DFT results

When Al₅Sb₄As in I-4, no. 82 is calculated with DFT-PBEsol, the volume per atom is 27.8 Å^3/atom. When MgAl in P4/mmm, no. 123 is calculated with DFT (r2SCAN), the volume per atom is 18.8 Å^3/atom.